First-principles data

TaNbTeSe7 [P1, triclinic] by DFT (PBE) (remark: doubtful: it includes the strain energy of another functional's geometry) => ΔH_mix relative to TaNbTe8 (P422) and TaNbSe8 (P422) 2.072 meV atom⁻¹
MgCd2Zn3Se6 [P31m, trigonal] by DFT (PBE) (remark: doubtful: the cell isn't fully relaxed) => maximum zone-centre phonon frequency ω_max of the modelled cell 299.6 1/cm
In2Ga2As3P [Fmm2, orthorhombic], neutral As-on-P antisite, under -1% of biaxial strain in the (010) plane ({100} on the underlying tetragonal axes), 32-atom cell, from the pure elements by PBE+D3(BJ) => defect formation enthalpy ΔH_f 0.23 eV
WMoS4 [R3m, rhombohedral], S-site Cl (site 3 of 4), 1 in 16 by PBE+D3(BJ) => unit-cell parameter a 3.158 Å, unit-cell edge length c 36.15 Å, mean distance between the dopant and its 3 nearest neighbours 2.523 Å, volume change per atom 0.449 %
TiIrO4 [I-4m2], (100) surface, 5.8 Å film by SevenNet-l3i5 (machine-learned potential) => surface energy σ 0.67 J/m^2
GaSb-I, (110) surface, 4.3 Å film by DFT (PBEsol) => surface energy σ 0.47 J/m^2
Mg2CdHgTe4 [Cm, monoclinic] by PET-OMat-S (machine-learned potential) => lowest zone-center optical phonon frequency (negative if imaginary) 23.85 1/cm
SrPtAs [P6_3/mmc, hexagonal], (11-20) surface, 4.2 Å film by DFT-LDA => surface energy σ 0.98 J/m^2